Computed values

According to PBE+D3(BJ), B4 N3 P1 [Imm2] has an average volume per atom of 10.4 Å^3/atom. According to DFT-r2SCAN, Ca1 Ir1 O1 S2 [Cmcm] (external pressure of 2.5 GPa) has an average volume per atom of 15.9 Å^3/atom. At the LAK level, barium iron tantalate [P4/mmm] (-3% (001) biaxial strain) (remark: not the ground state) shows a density of states within about 0.2 eV of the Fermi energy of 0.142 states/eV per atom, a spin polarization P close to the Fermi level of -70.43 % and a largest local magnetic moment (spin contribution) of 4.005 μ_B. According to rigid-ion Morse (force field), cubic barium titanium oxide (+1.5% (110) biaxial strain) has a strain energy per atom of 6.046 meV atom⁻¹ and a mean in-plane stress (negative in compression) of 4.920 GPa.